Calculated properties

r2SCAN+rVV10 gives an F atom (bonded to 2 W of the surface) of reacted SiF4 (split into F3Si (on W) and F (on W)) on clean W(110) surface (coverage 0.88 per nm²) (remark: other products may be lower) a smallest r(F–W) to a substrate atom of 2.12 Å, a length of the longest bond from fluorine to surface tungsten of 2.14 Å and a vertical position with respect to the top non-H surface atom prior to adsorption of 1.7 Å.